{"compound": "NbCo2Al3", "space_group": "No. 123", "method": "SCAN", "cell volume per atom [Å³ per atom]": 13}
{"compound": "Pt3TeSe3S2", "space_group": "No. 8", "system": "-3% isotropic strain within the (010) plane", "method": "OFR2", "mean density of states in a window of roughly ±0.2 eV centred on EF [states/eV per atom]": 0.197}
{"compound": "Ca2HfTiO6", "space_group": "No. 124", "method": "optB88-vdW", "ΔE relative to the I4/m configuration [meV/atom]": 10.90}
{"compound": "Cd3STe2", "space_group": "Imm2", "system": "on the lattice of Hg3STe2", "method": "HSE06 hybrid DFT", "theoretical minimum direct band gap [eV]": 1.417}